| Crystal | System | Theory | Remark | Result |
|---|---|---|---|---|
| pristine (110) surface of rutile GeO2 | ordered monolayer of the phosphonic acid C12H27O3P (R-PO(OH)2 → RPO3H* + H*, R = dodecyl, H* on a surface anion), 4.2 molecules/nm², 3 per cell | rev-vdW-DF2 | this kind of calculation missed its lab check; sensitive to the slab's thickness; such changes were mostly too negative; not every molecule is bonded to the surface; a proton has passed between the heads, so the equation gives their average form | work function change upon coating (vacuum level shift, no band bending) -2.05 eV |
| unmodified RuAl (110) surface | ordered monolayer of the carboxylic acid C9H18O2 (R-COOH → RCOO* + ½ H2, R = octyl), 3.99 molecules/nm², 1 per cell | optB88-vdW on rev-vdW-DF2 geometries | this kind of calculation missed its lab check; r2SCAN+rVV10's magnetism here may be an artefact; such changes were mostly too negative; noisy by about 0.05 eV | WF shift vs. uncoated substrate -1.41 eV |
| unmodified GaN (10-10) surface | ordered monolayer of the carboxylic acid C8H8O2 (R-COOH → RCOO* + H*, R = benzyl, H* on a surface anion), 4.06 molecules/nm², 2 per cell | rev-vdW-DF2 | this kind of calculation missed its lab check; such changes were mostly too negative | work function change upon coating (vacuum level shift, no band bending) -0.81 eV |
| bare α-Al2O3(1-102) | ordered monolayer of the amine C12H27N (R-NH2 → RNH2*, R = dodecyl), 4.11 molecules per nm², 1 per cell | rev-vdW-DF2 | this kind of calculation missed its lab check; such changes were mostly too negative | work function change upon coating (vacuum level shift, no band bending) -2.18 eV |
| adsorbate-free β-phase Ga2O3(010) | ordered monolayer of the sulfonic acid C4H10O3S (R-SO3H → RSO3* + H*, R = butyl, H* on a surface anion), 1.46 molecules/nm², 1 per cell | r2SCAN+rVV10 on rev-vdW-DF2 geometries | this kind of calculation missed its lab check; such changes were mostly too negative | work function change upon coating (vacuum level shift, no band bending) -0.54 eV |
| clean Ni(111) | ordered monolayer of the carboxylic acid C12H24O2 (R-COOH → RCOO* + ½ H2, R = undecyl), 3.85 molecules/nm², 1 per cell | r2SCAN+rVV10 on rev-vdW-DF2 geometries | this kind of calculation missed its lab check; such changes were mostly too negative | WF shift vs. uncoated substrate -1.16 eV |
| α-quartz SiO2(10-10) with 7.6 vicinal silanols per nm² | ordered monolayer of the aminosilane C22H49NSi (O-H* + R-SiMe2(NMe2) → O-SiMe2R* + HNMe2, R = octadecyl), 2.55 molecules per nm², 2 per cell | optB88-vdW on rev-vdW-DF2 geometries | this kind of calculation missed its lab check; such changes were mostly too negative | work function change upon coating (vacuum level shift, no band bending) -1.18 eV |
| bare hexagonal La2O3(0001) | ordered monolayer of the thiol C6H6S (R-SH → RS* + H*, R = phenyl, H* on a surface anion), 3.74 molecules/nm², 2 per cell | r2SCAN+rVV10 on rev-vdW-DF2 geometries | this kind of calculation missed its lab check; such changes were mostly too negative; includes a rearrangement of the surface | work function change upon coating (vacuum level shift, no band bending) 0.20 eV |
| clean Rh(111) | ordered monolayer of the alkyne C12H5F17 (R-C≡CH → RCC* + ½ H2, R = 1H,1H,2H,2H-perfluorodecyl), 2.3 molecules/nm², 1 per cell | r2SCAN+rVV10 on rev-vdW-DF2 geometries | this kind of calculation missed its lab check; such changes were mostly too negative | WF shift vs. uncoated substrate -0.01 eV |
| clean Ir(111) | ordered monolayer of the phosphonic acid C11H25O3P (R-PO(OH)2 → RPO3H* + ½ H2, R = undecyl), 4.49 molecules/nm², 2 per cell | rev-vdW-DF2 | this kind of calculation missed its lab check; such changes were mostly too negative | WF shift vs. uncoated substrate -2.13 eV |
| bare wurtzite ZnO(10-10) | ordered monolayer of the carboxylic acid C3H6O2 (R-COOH → RCOO* + H*, R = ethyl, H* on a surface anion), 4.47 molecules per nm², 3 per cell | rev-vdW-DF2 | this kind of calculation missed its lab check; such changes were mostly too negative | work function change upon coating (vacuum level shift, no band bending) -0.54 eV |
| unmodified AlN (10-10) surface | ordered monolayer of the carboxylic acid C13H23F3O2 (R-COOH → RCOO* + H*, R = 12,12,12-trifluorododecyl, H* on a surface anion), 3.24 molecules/nm², 1 per cell | BEEF-vdW on rev-vdW-DF2 geometries | this kind of calculation missed its lab check; such changes were mostly too negative | work function change upon coating (vacuum level shift, no band bending) -0.56 eV |
| bare CoSi2(111), ending in a Si-Co-Si trilayer | ordered monolayer of the carboxylic acid C5H10O2 (R-COOH → RCOO* + ½ H2, R = butyl), 5.47 molecules per nm², 2 per cell | r2SCAN+rVV10 on rev-vdW-DF2 geometries | this kind of calculation missed its lab check; such changes were mostly too negative; includes a rearrangement of the surface | WF shift vs. uncoated substrate -3.37 eV |
| bare tetragonal SrTiO3(001), TiO2-ended | ordered monolayer of the alcohol C10H5F17O (R-OH → RO* + H*, R = 1H,1H,2H,2H-perfluorodecyl, H* on a surface anion), 1.65 molecules/nm², 1 per cell | rev-vdW-DF2 | this kind of calculation missed its lab check; such changes were mostly too negative | work function change upon coating (vacuum level shift, no band bending) -0.03 eV |
| clean Ta(110) | ordered monolayer of the phosphonic acid C4H11O3P (R-PO(OH)2 → RPO3H* + ½ H2, R = butyl), 3.72 molecules/nm², 2 per cell | r2SCAN+rVV10 on rev-vdW-DF2 geometries | this kind of calculation missed its lab check; such changes were mostly too negative | WF shift vs. uncoated substrate -2.94 eV |
| clean Au(111) | ordered monolayer of the sulfonic acid C18H38O3S (R-SO3H → RSO3* + ½ H2, R = octadecyl), 3.43 molecules/nm², 1 per cell | optB88-vdW on rev-vdW-DF2 geometries | this kind of calculation missed its lab check; such changes were mostly too negative; noisy by about 0.05 eV; without the herringbone reconstruction | WF shift vs. uncoated substrate 0.77 eV |